Simulation summary

| crystal | space group | case | method | remark | result |
|---|---|---|---|---|---|
| Ge2LiP3Si | Pmc2_1, orthorhombic | - | derived from HSE06, and from the study of doping limits (r²SCAN, against HSE06's band edges) | - | doping-limit window width 0.52 eV |
| phenakite-type AsLiO4Zn | - | - | r²SCAN | - | mean atomic volume 12.7 Å3/atom |
| AgNa23O36Si12 | P1, triclinic | (2 -1 0) facet | r²SCAN | - | surface energy γ 0.48 J/m² |
| Sc2CuAs | Pmmn | (110) surface | r²SCAN | - | surface energy γ 0.98 J/m² |
| Al2La3N3 | I4/mmm, tetragonal | - | r²SCAN | - | ρ 5.82 g/cc; energy relative to competing phases 108 meV atom⁻¹; cohesion energy 5.37 eV per atom; electronic DOS g(EF) 0.29 per eV per atom |
| PdSn2 | Cmce, orthorhombic | - | r²SCAN | - | ρ 8.62 g/cc; cohesion energy 3.80 eV per atom; electronic DOS g(EF) 0.296 per eV per atom |
| Ag2AlF6Na | P2_1/c, monoclinic | - | r²SCAN+rVV10 | - | mean atomic volume 12.1 Å3/atom |
| Be4C5Si3 | I-4m2, tetragonal | - | HSE06 | - | calculated band gap Eg 1.69 eV |
| Zn6Ga2O9 | P-31m | (2-1-12) surface | r²SCAN | - | surface energy γ 0.86 J/m² |
| In10Sc2Sn5Zr3 | F222, orthorhombic | - | r²SCAN | - | formation energy from the elements -0.31 eV per atom |
| Al2GeZr | I4/mmm, tetragonal | - | r²SCAN | - | net spin moment 0.00 μB per atom |
| LaO3Tl | P3m1, trigonal | - | r²SCAN | - | calculated band gap Eg 0.79 eV |
| BrCdPZn | I2_12_12_1, orthorhombic | - | r²SCAN | - | calculated band gap Eg 1.79 eV |
| Ag7Al7F32HTc | P1, triclinic | - | r²SCAN | the magnetic order is undecided | largest site-resolved magnetic moment 1.17 μ_B; volume magnetization μ0M 0.04 T; E(lowest non-FM order) − E(FM) 0.0 meV per magnetic atom |
| O4PbSn | Pbcn, orthorhombic | (1 1 0) facet, on: anion | r²SCAN | - | ΔE_H* (anion site) -2.02 eV |
| Ge2Pd6Te | P-62m, hexagonal | - | r²SCAN+rVV10 | - | G 36 GPa; Young's modulus 99 GPa |
| Al7O12Sc | R-3, rhombohedral | - | r²SCAN | - | bulk modulus 245 GPa |
| HfN2Se2Y2 | I4_1/acd, tetragonal | - | r²SCAN | - | G 63 GPa; Young's modulus 154 GPa |
| GeIn14MnSe16Te8 | P1, triclinic | - | r²SCAN+rVV10 | - | ρ 5.03 g/cc; energy relative to competing phases 33 meV atom⁻¹; cohesion energy 3.24 eV per atom |
| O4PbZr | P2/c, monoclinic | neutral V(O), O-rich | r²SCANh | - | formation enthalpy 2.35 eV |
| In3SbSe3 | P3m1, trigonal | (10-16) facet | r²SCAN+rVV10 | may be polar | surface energy γ 0.64 J/m² |
| In2Cr3O12 | Ia-3d | interstitial Ag | r²SCAN | - | change in cell volume induced by one extra silver atom -4.5 Å³; net cell magnetic moment change ΔM for one added Ag atom 1 μ_B |
| AlCuO2 | I-4m2, tetragonal | - | r²SCAN | - | calculated band gap Eg 1.89 eV |
| Ni7Pt | Fm-3m, cubic | (1 1 1) facet | r²SCAN | - | hydrogen adsorption energy calculated with the r²SCAN functional -0.75 eV; E_ads of OOH (r2SCAN) 3.39 eV; atomic hydrogen adsorption energy minus OOH adsorption energy from the r²SCAN meta-GGA -4.14 eV |
| FeO4Sr | P2_1/c, monoclinic | - | r²SCAN+U | - | formation energy from the elements -1.68 eV per atom |
| 2H-S2Ta | - | - | HSE06 | - | calculated band gap Eg 0.00 eV |
| Bi3SbTeSe3S4 | Cm | - | vdW-DF-cx | - | net spin moment 0.00 μB per atom |
| LaO12Pb3RhTi3 | R3, rhombohedral | Al(Ti) | the study of a defect (r²SCAN, along one configuration coordinate) | - | defect electron-phonon coupling strength (Huang-Rhys S) 6.8 |
| Mg5Zn14AlO(OH)20F19 | P1 | (001) surface | r²SCAN | - | surface energy γ 0.70 J/m² |
| IrP3Si | Pc, monoclinic | (0 1 0) facet | r²SCAN | - | surface energy γ 1.61 J/m² |
| BaLaS2 | R-3m, rhombohedral | - | r²SCAN | - | bulk modulus 62 GPa |
| Cr3OTi3 | Fd-3m, cubic | - | r²SCAN | - | ρ 6.03 g/cc; energy relative to competing phases 98 meV atom⁻¹; cohesion energy 4.68 eV per atom; electronic DOS g(EF) 0.61 per eV per atom |